{"formula": "Rh3IrGe4", "sg": "Pm", "xc": "DFT-r2SCAN", "mean interband ε″ (800–2500 nm)": 11}
{"formula": "tetragonal Pd₆CuAl₂", "sg": "P4₂/mnm, No. 136", "xc": "DFT-r2SCAN", "mean interband ε″ (800–2500 nm)": 33}
{"formula": "orthorhombic ScCuB", "sg": "Cmcm, No. 63", "xc": "DFT-r2SCAN", "mean interband ε″ (800–2500 nm)": 9.9}
{"formula": "monoclinic RhTiTe₄", "sg": "C2/m, No. 12", "xc": "r2SCAN+rVV10", "mean interband ε″ (800–2500 nm)": 13}
{"formula": "Ti2Zn5Si", "sg": "Pbam", "xc": "DFT-r2SCAN", "mean interband ε″ (800–2500 nm)": 30}
{"formula": "LaPd9Zn3", "sg": "C2/m", "xc": "DFT-r2SCAN", "mean interband ε″ (800–2500 nm)": 37}
{"formula": "tetragonal YZrRu₂", "sg": "P4/mmm, No. 123", "xc": "DFT-r2SCAN", "mean interband ε″ (800–2500 nm)": 15}
{"formula": "Sc2ZrRu5B2", "sg": "P4/mbm", "xc": "DFT-r2SCAN", "mean interband ε″ (800–2500 nm)": 44}
{"formula": "orthorhombic Hf₂RhPt₅", "sg": "Pbam, No. 55", "xc": "DFT-r2SCAN", "mean interband ε″ (800–2500 nm)": 18}
{"formula": "tetragonal Ti₄RuAg", "sg": "P4/mmm, No. 123", "xc": "DFT-r2SCAN", "mean interband ε″ (800–2500 nm)": 38}
{"formula": "Y4SnTe3", "sg": "Cmmm", "xc": "r2SCAN+rVV10", "mean interband ε″ (800–2500 nm)": 4.3}
{"formula": "BaAg2GaS4", "sg": "I222", "xc": "DFT-r2SCAN", "mean interband ε″ (800–2500 nm)": 5.5}
{"formula": "Hf5Ru4Ag", "sg": "P4/mmm", "xc": "DFT-r2SCAN", "mean interband ε″ (800–2500 nm)": 32}
{"formula": "inverse perovskite Sm₃InN", "xc": "DFT-r2SCAN", "mean interband ε″ (800–2500 nm)": 7.2}
{"formula": "rhombohedral PtInGe", "sg": "R3̄m, No. 166", "xc": "DFT-r2SCAN", "mean interband ε″ (800–2500 nm)": 28}
{"formula": "tetragonal Ba₂Mg₄InSi₃", "sg": "P4̄m2, No. 115", "xc": "DFT-r2SCAN", "mean interband ε″ (800–2500 nm)": 11}
{"formula": "monoclinic Y₂RhGe₂", "sg": "C2/m, No. 12", "xc": "DFT-r2SCAN", "mean interband ε″ (800–2500 nm)": 26}
{"formula": "tetragonal Sr₂MgAl₃Ge₄", "sg": "P4̄m2, No. 115", "xc": "DFT-r2SCAN", "mean interband ε″ (800–2500 nm)": 11}
{"formula": "β-MgAgSb", "xc": "DFT-r2SCAN", "mean interband ε″ (800–2500 nm)": 4.5}
{"formula": "tetragonal Pd₅Cu₂Au", "sg": "I4/mmm, No. 139", "xc": "DFT-r2SCAN", "mean interband ε″ (800–2500 nm)": 33}
{"formula": "tetragonal LaNiGeSi₂", "sg": "I4mm, No. 107", "xc": "DFT-r2SCAN", "mean interband ε″ (800–2500 nm)": 36}
{"formula": "Ta5Ga2Al", "sg": "I4/mcm", "xc": "DFT-r2SCAN", "mean interband ε″ (800–2500 nm)": 38}
{"formula": "orthorhombic ScRu₃Ga₂", "sg": "Cmmm, No. 65", "xc": "DFT-r2SCAN", "mean interband ε″ (800–2500 nm)": 28}
{"formula": "tetragonal WMo₂Cr", "sg": "P4mm, No. 99", "xc": "DFT-r2SCAN", "mean interband ε″ (800–2500 nm)": 51}